Calculated properties

| formula | system | method | remark | transition-state energy relative to that on the clean surface, both referenced to the gas phase [eV] |
|---|---|---|---|---|
| dissociation of adsorbed H2 into 2 H adatoms on Rh(111) with NH preadsorbed at 7.9 nm⁻² | surface cell area 1.01 nm² | RPBE//rev-vdW-DF2 | the layer rearranges into a higher form than its reference, and a lower one may exist; it binds differently on the clean surface | 0.88 |
| reaction Ru(Me-amd)2(CO)2* → Ru(CH3NC(CH3)NCH2)(Me-amd)(CO)2* + H* on Ru(10-15) precovered with 1.8 Me-amd per nm² | 1.69 nm² cell, Me-amd: N,N'-dimethylacetamidinate | r2SCAN+rVV10//rev-vdW-DF2 | the same calculation in rev-vdW-DF2 missed its lab check on clean surfaces' barriers; it binds differently on the clean surface | 1.58 |
| Ir(Me-amd)(CO)2* → Ir(CH3NC(CH3)NCH2)(CO)2* + H* on Ir(111) with 5.6 CO nm⁻² preadsorbed | 1.61 nm² cell, Me-amd: N,N'-dimethylacetamidinate | rev-vdW-DF2 | this method missed its lab check on clean surfaces' barriers; it binds differently on the clean surface | 1.23 |
| surface step H2* → 2 H* over Si-terminated TaSi2(10-12) carrying 5.2 Cl per nm² | surface cell area 1.53 nm² | rev-vdW-DF2 | this method missed its lab check on clean surfaces' barriers; the clean surface's value is doubtful; it binds differently on the clean surface | -0.33 |
| reaction of adsorbed Mo(CH2CHCH2)4 with adsorbed O to give adsorbed Mo(CH2CHCH2)3 and adsorbed CH2CH(CH2)O on Mo(110) pre-covered with 9.1 O atoms per nm² | surface cell area 1.75 nm² | RPBE//rev-vdW-DF2 | the barrier may be far too high, as the path may not begin at the reactant's lowest pose; the path's real top is probably higher; only an estimate, as no saddle converged; it binds differently on the clean surface; the clean surface's cell may differ in width; the clean surface's value is doubtful | 1.95 |
| SiH2I2* dissociation to SiHI2* + H* on the (111) face of Si-terminated CoSi2 carrying 3.4 acetylacetonate per nm² | 1.49 nm² cell, acac: acetylacetonate | optB88-vdW//rev-vdW-DF2 | the same calculation in rev-vdW-DF2 missed its lab check on clean surfaces' barriers; the layer has a lower arrangement that the search missed; the surface itself rearranges; counts from the reactant's rearranged layer; the top may be too high, as its layer is in a higher form than the reactant's; the clean surface's cell may differ in width; the clean surface's value is doubtful | 0.66 |
| bond scission step AlH(CH3)2* → Al(CH3)2* + H* on the Al/Sc-terminated (111) facet of Al3Sc at an initial coverage of 8.6 Br* per nm² | surface cell area 1.16 nm² | optB88-vdW//rev-vdW-DF2 | the same calculation in rev-vdW-DF2 missed its lab check on clean surfaces' barriers; the saddle has no imaginary mode on a rigid slab; it binds differently on the clean surface | 0.71 |
| SiCl4(ads) → SiCl3(ads) + Cl(ads) on iPr-dad-precovered (0.6 nm⁻²) Ni/Si-terminated NiSi(111) | 1.54 nm² cell, iPr-dad: 1,4-diisopropyl-1,4-diazabutadiene | rev-vdW-DF2 | this method missed its lab check on clean surfaces' barriers; the saddle is mainly another motion than the bond's breaking; the clean surface's cell may differ in width | -0.24 |
| WCl6(ads) → WCl5(ads) + Cl(ads) on tetragonal WSi2(112) (Si termination, Cl precoverage 6.4 nm⁻²) | surface cell area 1.24 nm² | r2SCAN+rVV10//rev-vdW-DF2 | the same calculation in rev-vdW-DF2 missed its lab check on clean surfaces' barriers; the layer has a lower arrangement that the search missed; the barrier may be too high, as the path starts above the reactants' lowest state; the surface itself rearranges; the layer rearranges into a higher form than its reference, and a lower one may exist; may include a further rebuilding of the surface; it binds differently on the clean surface | 2.24 |
| reaction Pt(CH3)2(CO)2* → Pt(CH3)2(CO)* + CO* on Si-terminated PtSi(011) (axes b < a < c) precovered with 5.7 Cl per nm² | surface cell area 1.58 nm² | RPBE//rev-vdW-DF2 | it binds differently on the clean surface | 1.48 |
| reaction TiBr4* → TiBr3* + Br* on Al-terminated γ-TiAl(110) precovered with 6.6 C2H5 per nm² | surface cell area 1.37 nm² | rev-vdW-DF2 | this method missed its lab check on clean surfaces' barriers; the barrier may be too high, as the path starts above the reactants' lowest state; the surface itself rearranges; the layer rearranges into a higher form than its reference, and a lower one may exist; may include a further rebuilding of the surface; it binds differently on the clean surface | 3.49 |
| reaction H2* → 2 H* on Ru/Si-terminated CsCl-type RuSi(110) precovered with 6.2 P per nm² | surface cell area 0.97 nm² | optB88-vdW//rev-vdW-DF2 | the same calculation in rev-vdW-DF2 missed its lab check on clean surfaces' barriers; it binds differently on the clean surface | 0.81 |
| the reaction SiH4* → SiH3* + H* on Co/Si-terminated CoSi(100) precovered with 1.3 iPr-amd per nm² | 1.56 nm² cell, iPr-amd: N,N'-diisopropylacetamidinate | rev-vdW-DF2 | this method missed its lab check on clean surfaces' barriers; the saddle has no imaginary mode on a rigid slab; the saddle is mainly another motion than the bond's breaking; the clean surface's value is doubtful; the clean surface's cell may differ in width | -0.11 |
| reaction IrCl(CO)3* + Al* → Ir(CO)3* + AlCl* on Al/Ir-terminated IrAl(110) precovered with 3.9 Al per nm² | surface cell area 1.02 nm² | optB88-vdW//rev-vdW-DF2 | the same calculation in rev-vdW-DF2 missed its lab check on clean surfaces' barriers; only an estimate, as no saddle converged; the clean surface's cell may differ in width; the clean surface's value is doubtful; the top lies below the separated reactants or products | 0.41 |
| reaction dmap* → CH3N(CH3)CH2C(CH3)O* + H* on Al/Ni-terminated NiAl(110) precovered with 2.4 dmap per nm² | 1.64 nm² cell, dmap: 1-dimethylamino-2-propoxide | RPBE//rev-vdW-DF2 | the layer has a lower arrangement that the search missed; the layer rearranges into a higher form than its reference, and a lower one may exist; it binds differently on the clean surface; the clean surface's cell may differ in width | 0.79 |
| Si2Cl6(ads) → 2 SiCl3(ads) on NbSi2(10-12) (Si-terminated) with a preadsorbed I coverage of 5.2 nm⁻² | surface cell area 1.53 nm² | r2SCAN+rVV10//rev-vdW-DF2 | the same calculation in rev-vdW-DF2 missed its lab check on clean surfaces' barriers; the clean surface's value is doubtful; only an estimate, as no saddle converged; it binds differently on the clean surface | 1.36 |
| elementary step SiH3CH3* → SiH2CH3* + H* on tetragonal MoSi2(112) (Si termination) with N(CH3)2 pre-adsorbed at 4.0 per nm² | surface cell area 1.24 nm² | RPBE//rev-vdW-DF2 | the barrier may be too high, as the path starts above the reactants' lowest state; the saddle has no imaginary mode on a rigid slab; the barrier may be too low, as DFT didn't follow the whole path; it binds differently on the clean surface | 1.39 |
| SiH3Cl(a) → SiH2Cl(a) + H(a) on Si-terminated Mo3Si(110) predosed to a coverage of 17.0 O atoms/nm² | surface cell area 1.35 nm² | optB88-vdW//rev-vdW-DF2 | the same calculation in rev-vdW-DF2 missed its lab check on clean surfaces' barriers; the layer has a lower arrangement that the search missed; the surface itself rearranges; counts from the reactant's rearranged layer; the top may be too high, as its layer is in a higher form than the reactant's; the search may have missed a lower arrangement of the layer; may include a further rebuilding of the surface; only an estimate, as no saddle converged; it binds differently on the clean surface | 5.17 |
| reaction NiCp(NO)* → Ni(Cp)* + NO* on Ni-terminated δ-Ni2Si(100) (axes b < a < c) precovered with 13.4 Si per nm² | surface cell area 1.05 nm² | optB88-vdW//rev-vdW-DF2 | the same calculation in rev-vdW-DF2 missed its lab check on clean surfaces' barriers; it binds differently on the clean surface | -0.03 |
| reaction Ru(acac)3* → Ru(acac)2* + acac* on Al-terminated RuAl(100) precovered with 11.2 H per nm² | 1.61 nm² cell, acac: acetylacetonate | r2SCAN+rVV10//rev-vdW-DF2 | the same calculation in rev-vdW-DF2 missed its lab check on clean surfaces' barriers; the clean surface's value is doubtful | -1.35 |
| the reaction Ti(N(CH3)2)3(Cp)* → Ti(N(CH3)2)3* + (Cp)* on Si-terminated C54-TiSi2(111) precovered with 7.7 CH3 per nm² | 1.82 nm² cell | rev-vdW-DF2 | this method missed its lab check on clean surfaces' barriers; the surface itself rearranges; only an estimate, as no saddle converged; it binds differently on the clean surface | 1.58 |
| Si2H6(ads) → SiH3SiH2(ads) + H(ads) on Si-terminated NiSi2(111), CO-precovered at 7.8 nm⁻² | surface cell area 1.15 nm² | RPBE//rev-vdW-DF2 | the layer has a lower arrangement that the search missed; the surface itself rearranges; counts from the reactant's rearranged layer; the top may be too high, as its layer is in a higher form than the reactant's; the layer is metastable; only an estimate, as no saddle converged | 0.28 |